DFT results

PBEsol run on orthorhombic TiVO4 [Pmn2_1], (100)-oriented surface, 3.7 Å thick finished: average nearest-neighbor distance ⟨d_NN⟩ = 1.770 angstrom, slab thickness between the outermost nuclei = 2.365 angstrom, closest atom–atom distance = 1.748 angstrom
PBEsol run on cubic ZnTe [F-43m], (110)-oriented surface, 15.0 Å thick finished: average nearest-neighbor distance ⟨d_NN⟩ = 2.599 angstrom, slab thickness between the outermost nuclei = 13.25 angstrom, closest atom–atom distance = 2.571 angstrom
PBE run on FeB-type ZrGe, (001)-oriented surface, 10.8 Å thick finished: average nearest-neighbor distance ⟨d_NN⟩ = 2.725 angstrom, slab thickness between the outermost nuclei = 9.276 angstrom, closest atom–atom distance = 2.646 angstrom
PBE run on orthorhombic WMoN2 [Pnnm], (100)-oriented surface, 9.9 Å thick finished: average nearest-neighbor distance ⟨d_NN⟩ = 2.124 angstrom, slab thickness between the outermost nuclei = 8.698 angstrom, closest atom–atom distance = 2.086 angstrom
LDA run on monoclinic InGaAlN3 [P2_1], (001)-oriented surface, 4.9 Å thick finished: average nearest-neighbor distance ⟨d_NN⟩ = 1.854 angstrom, slab thickness between the outermost nuclei = 3.495 angstrom, closest atom–atom distance = 1.779 angstrom
PBEsol run on D022 NbGa3, (100)-oriented surface, 5.7 Å thick finished: average nearest-neighbor distance ⟨d_NN⟩ = 2.678 angstrom, slab thickness between the outermost nuclei = 3.884 angstrom, closest atom–atom distance = 2.596 angstrom
PBEsol run on lithium-intercalated graphite (LiC6), (10-10)-oriented surface, 3.7 Å thick finished: average nearest-neighbor distance ⟨d_NN⟩ = 1.467 angstrom, slab thickness between the outermost nuclei = 2.356 angstrom, closest atom–atom distance = 1.288 angstrom
PBEsol run on orthorhombic FePdNi [Imm2], (010)-oriented surface, 3.5 Å thick finished: average nearest-neighbor distance ⟨d_NN⟩ = 2.401 angstrom, slab thickness between the outermost nuclei = 1.976 angstrom, closest atom–atom distance = 2.347 angstrom
PBE+D3(BJ) run on orthorhombic Hg2GeO4 [Fddd], ultrathin sheet, 2L finished: average nearest-neighbor distance ⟨d_NN⟩ = 1.858 angstrom, separation of the outermost nuclei along the surface normal = 5.135 angstrom, average layer-to-layer distance = 3.172 angstrom
PBEsol run on Ru, (111) film, about 11 Å thick, with Cu for the outermost Ru finished: average nearest-neighbor distance ⟨d_NN⟩ = 2.622 angstrom, separation of the outermost nuclei along the surface normal = 8.495 angstrom, minimum distance d_min from a substitution site to any atom in the rest of the slab = 2.623 angstrom
PBE run on tetragonal Cd2HgTe3 [I-4m2], (100)-oriented surface, 9.4 Å thick finished: average nearest-neighbor distance ⟨d_NN⟩ = 2.817 angstrom, slab thickness between the outermost nuclei = 7.563 angstrom, closest atom–atom distance = 2.805 angstrom
PBE run on La2Ni2Ga3Al [Cmmm], (100) surface, 4.2 Å film finished: average nearest-neighbor distance ⟨d_NN⟩ = 2.528 angstrom, slab thickness between the outermost nuclei = 3.502 angstrom, closest atom–atom distance = 2.362 angstrom
PBE run on alpha-SnS [Pnma], (010)-oriented surface, 6.0 Å thick finished: average nearest-neighbor distance ⟨d_NN⟩ = 2.510 angstrom, slab thickness between the outermost nuclei = 3.800 angstrom, closest atom–atom distance = 2.422 angstrom
PBEsol run on ZrPdSn [F-43m], (110) surface, 6.7 Å film finished: average nearest-neighbor distance ⟨d_NN⟩ = 2.684 angstrom, slab thickness between the outermost nuclei = 4.724 angstrom, closest atom–atom distance = 2.646 angstrom
LDA run on BaMg2 [P63/mmc], (10-10) surface, 16.8 Å film finished: average nearest-neighbor distance ⟨d_NN⟩ = 3.270 angstrom, slab thickness between the outermost nuclei = 14.91 angstrom, closest atom–atom distance = 3.026 angstrom
PBE run on trigonal CuInS2 [P3m1], (11-20)-oriented surface, 7.9 Å thick finished: average nearest-neighbor distance ⟨d_NN⟩ = 2.338 angstrom, slab thickness between the outermost nuclei = 6.442 angstrom, closest atom–atom distance = 2.246 angstrom
PBE run on permingeatite (Cu3SbSe4), (100)-oriented surface, 11.5 Å thick finished: average nearest-neighbor distance ⟨d_NN⟩ = 2.404 angstrom, slab thickness between the outermost nuclei = 10.96 angstrom, closest atom–atom distance = 2.335 angstrom
PBEsol run on monoclinic Ga2AlP2As [Cm], (010)-oriented surface, 7.8 Å thick finished: average nearest-neighbor distance ⟨d_NN⟩ = 2.350 angstrom, slab thickness between the outermost nuclei = 6.480 angstrom, closest atom–atom distance = 2.322 angstrom
PBEsol run on trigonal LuCuNI [P3m1], (11-20)-oriented surface, 3.7 Å thick finished: average nearest-neighbor distance ⟨d_NN⟩ = 2.029 angstrom, slab thickness between the outermost nuclei = 3.289 angstrom, closest atom–atom distance = 1.807 angstrom
PBE run on WGeSi [Cmmm], (010) surface, 12.1 Å film finished: average nearest-neighbor distance ⟨d_NN⟩ = 2.604 angstrom, slab thickness between the outermost nuclei = 11.38 angstrom, closest atom–atom distance = 2.434 angstrom
PBEsol run on monoclinic Sb4SeTe5 [C2/m], (010)-oriented surface, 8.5 Å thick finished: average nearest-neighbor distance ⟨d_NN⟩ = 2.762 angstrom, slab thickness between the outermost nuclei = 8.192 angstrom, closest atom–atom distance = 2.658 angstrom
rev-vdW-DF2 run on tetragonal Sn3GeO4 [I4mm], ultrathin sheet, 1 ML finished: average nearest-neighbor distance ⟨d_NN⟩ = 2.152 angstrom, separation of the outermost nuclei along the surface normal = 2.425 angstrom, cell parameter a = 5.303 angstrom
PBEsol run on trigonal LiGaS2 [P3m1], (11-20)-oriented surface, 3.8 Å thick finished: average nearest-neighbor distance ⟨d_NN⟩ = 2.233 angstrom, slab thickness between the outermost nuclei = 2.535 angstrom, closest atom–atom distance = 2.159 angstrom
PBEsol run on CoNiSi2 [P21], (001) surface, 8.8 Å film finished: average nearest-neighbor distance ⟨d_NN⟩ = 2.290 angstrom, slab thickness between the outermost nuclei = 7.361 angstrom, closest atom–atom distance = 2.264 angstrom
r²SCAN run on monoclinic SnSi2N4 [P2_1/m], (010)-oriented surface, 4.6 Å thick finished: average nearest-neighbor distance ⟨d_NN⟩ = 1.726 angstrom, slab thickness between the outermost nuclei = 3.705 angstrom, closest atom–atom distance = 1.612 angstrom
PBE run on HfO2 [P42/nmc], (100) surface, 5.4 Å film finished: average nearest-neighbor distance ⟨d_NN⟩ = 2.062 angstrom, slab thickness between the outermost nuclei = 3.875 angstrom, closest atom–atom distance = 2.041 angstrom
r²SCAN run on orthorhombic TiCu2 [Cmcm], (001)-oriented surface, 10.9 Å thick finished: average nearest-neighbor distance ⟨d_NN⟩ = 2.551 angstrom, slab thickness between the outermost nuclei = 8.874 angstrom, closest atom–atom distance = 2.532 angstrom
PBE run on monoclinic Na3Ag2Cl5 [C2/m], (100)-oriented surface, 17.2 Å thick finished: average nearest-neighbor distance ⟨d_NN⟩ = 2.691 angstrom, slab thickness between the outermost nuclei = 16.00 angstrom, closest atom–atom distance = 2.499 angstrom
r²SCAN run on rhombohedral HfNi3 [R-3m], (0001)-oriented surface, 6.3 Å thick finished: average nearest-neighbor distance ⟨d_NN⟩ = 2.559 angstrom, slab thickness between the outermost nuclei = 4.245 angstrom, closest atom–atom distance = 2.549 angstrom
PBE run on monoclinic TiGe2O6 [C2], (001)-oriented surface, 11.7 Å thick finished: average nearest-neighbor distance ⟨d_NN⟩ = 1.766 angstrom, slab thickness between the outermost nuclei = 8.909 angstrom, closest atom–atom distance = 1.753 angstrom
PBE run on tetragonal SrTiO3, (100)-oriented surface, 8.3 Å thick finished: average nearest-neighbor distance ⟨d_NN⟩ = 2.011 angstrom, slab thickness between the outermost nuclei = 7.605 angstrom, closest atom–atom distance = 1.764 angstrom
PBEsol run on tetragonal RuPd2NiGe2 [P4/nmm], (100)-oriented surface, 5.5 Å thick finished: average nearest-neighbor distance ⟨d_NN⟩ = 2.436 angstrom, slab thickness between the outermost nuclei = 3.848 angstrom, closest atom–atom distance = 2.347 angstrom